ωB97X-D3(BJ) run on gas-phase reaction MoCp2 + SiH3NHSiH3 → MoH(N(SiH3)2)Cp2, second reactant: a molecular model of an imide bridge; surface modeled: silicon nitride finished: Hirshfeld charge on the Mo in the first reactant = 0.36 e, H-N distance (reacting bond in the second reactant) = 1.01 Å, H-N Mayer bond order (reacting bond in the second reactant) = 0.91
ωB97X-D3(BJ) run on gas-phase oxidative addition Mo(EtCp)2 + CH3CH2I → Mo(C2H5)(EtCp)2I finished: Hirshfeld charge on the Mo in the first reactant = 0.36 e, C-I distance (reacting bond in the second reactant) = 2.13 Å, C-I Mayer bond order (reacting bond in the second reactant) = 1.03, Hirshfeld charge on the C at the reaction site in the second reactant = -0.08 e